{"compound": "alpha-alumina", "space_group": "R-3c, rhombohedral", "system": "Zn atom occupying an Al lattice site neighboring a Ge atom occupying an Al lattice site, spin-1/2 center with charge -1 and roughly C3 symmetry", "method": "DD-PBE0 on HSE06 geometries", "remark": "this charge is never the stable one", "N↑ − N↓ summed over all Al atoms [electrons]": 0.02, "N↑ − N↓ summed over all Ge atoms [electrons]": 0.42, "N↑ − N↓ summed over all O atoms [electrons]": 0.57, "N↑ − N↓ summed over all Zn atoms [electrons]": 0.00}
{"compound": "wurtzite AlN", "space_group": "P63mc", "system": "Li on Al's site next to S on N's site, charge +1, spin 1, about Cs symmetry", "method": "PBEsol on HSE06 geometries", "N↑ − N↓ summed over all Al atoms [electrons]": 0.06, "N↑ − N↓ summed over all Li atoms [electrons]": 0.05, "N↑ − N↓ summed over all N atoms [electrons]": 1.72, "N↑ − N↓ summed over all S atoms [electrons]": 0.16}
{"compound": "m-zirconia", "system": "Ge atom occupying a Zr lattice site neighboring an Al atom occupying a Zr lattice site, spin-1/2 center with charge 0 and roughly C1 symmetry", "method": "r2SCAN on HSE06 geometries", "remark": "a lower, rearranged state exists", "N↑ − N↓ summed over all Al atoms [electrons]": -0.01, "N↑ − N↓ summed over all Ge atoms [electrons]": -0.01, "N↑ − N↓ summed over all O atoms [electrons]": 1.03, "N↑ − N↓ summed over all Zr atoms [electrons]": -0.01}
{"compound": "HfSiO4", "space_group": "I41/amd", "system": "Al on Si's site next to F on O's site, charge -1, spin 1/2, about Cs symmetry", "method": "DD-PBE0 on HSE06 geometries", "remark": "this charge is never the stable one", "N↑ − N↓ summed over all Al atoms [electrons]": 0.00, "N↑ − N↓ summed over all F atoms [electrons]": 0.05, "N↑ − N↓ summed over all Hf atoms [electrons]": 0.70, "N↑ − N↓ summed over all O atoms [electrons]": 0.22, "N↑ − N↓ summed over all Si atoms [electrons]": 0.03}